DFT results

crystal & symmetry & case & functional & result \\
\hline
Ca3AlSbO7 & #107 & - & HSE06 with spin-orbit coupling & HSE06 VBM valley splitting 0.000 meV \\
intermetallic Nb3Mo3AlSn & #25 & - & r2SCAN+rVV10 & shear modulus 99 GPa; Young's modulus 256 GPa \\
Cu2GaAlTe4 (copper gallium aluminum telluride) & #82 & - & r2SCAN+rVV10 & V/N 27.0 Å^3/atom \\
NaMgBO3 & #15 & - & r2SCAN+rVV10 & calculated density 3.00 g/cm³; energy relative to the most stable decomposition products -6 meV atom⁻¹; cohesive energy (E_coh) 5.62 eV per atom \\
LaFeRhGe2 & I-4m2 & - & DFT-r2SCAN & net magnetization 0.00 μB per atom \\
AgAl3As2Te2 & #115 & - & r2SCAN+rVV10 & V/N 26.3 Å^3/atom \\
Mg2MnF6 (magnesium manganese fluoride) & #162 & - & r2SCAN+U, with HSE06's ε∞ & ε(0) 6.1 \\
intermetallic LiPd2Ag3 & #65 & - & r2SCAN+rVV10 & V/N 15.5 Å^3/atom \\
InWO4 (indium tungsten oxide) & #65 & - & DFT-r2SCAN & ΔHf -2.03 eV per atom \\
intermetallic Sr2Au3Bi & #11 & - & DFT-r2SCAN & middle principal plasma frequency normalised by the highest 0.94; solar absorptance αs (flat surface) 50 %; visible light transmittance of a film 10 nm thick 29 %; LSPR quality factor −ε′/ε″ (λ = 633 nm) 0.00; R at 633 nm 48 %; ΔR between polarizations at 633 nm 16 points \\
Sc3AsTe3 & #11 & - & r2SCAN+rVV10 & V/N 26.6 Å^3/atom \\
Co3O4 (cobalt oxide) & #227 & gap: own, wavelength: 365, period: 100, width: 30, height: 150 & r2SCAN, with independent particles & thin-film refractive index (n) at λ = 365 nm 2.38; extinction coefficient κ of the film at a wavelength of 365 nm 1.40 \\
Ca4HfZrO8 (calcium hafnium zirconium oxide) & #55 & - & DFT-r2SCAN & calculated density 5.03 g/cm³; energy relative to the most stable decomposition products 1 meV atom⁻¹; cohesive energy (E_coh) 6.59 eV per atom \\
K6CdTe4 (potassium cadmium telluride) & #186 & - & r2SCAN+rVV10 & V/N 39.3 Å^3/atom \\
Y4ZnSi3 (yttrium zinc silicide) & #25 & - & G0W0 from r2SCAN & τe at 2 eV (G₀W₀) 4.6 fs; electron IMFP at 2 eV (G0W0) 2.0 nm; electron IMFP at 5 eV (G0W0) 0.5 nm; hot-hole lifetime at 2 eV (G0W0) 4.7 fs; hole IMFP at 2 eV (G0W0) 1.3 nm \\
Sr2Nb5O9 (strontium niobium oxide) & #123 & - & DFT-PBEsol & calculated energy gap 0.00 eV \\